[PBE] rock-salt CaS: modulus of rigidity (Hill average) = 39.79 GPa, E_VRH = 96.99 GPa, second-order elastic constant C11 = 125.3 GPa, second-order elastic constant C12 = 23.60 GPa, second-order elastic constant C44 = 33.73 GPa, Voigt-Reuss-Hill Poisson ratio ν_VRH = 0.219